| formula | space group | theory | remark | result |
|---|---|---|---|---|
| NiBaGe | Pnma | r2SCAN | without LO-TO splitting | maximum zone-center phonon frequency (no LO-TO splitting) 312 cm⁻¹ |
| AlYb2Si2 | P4/mbm | r2SCAN | - | Δa/a (%) per 1% ΔV/V 0.34; per cent change in c-axis length for a unit-cell volume change of 1 per cent 0.31 |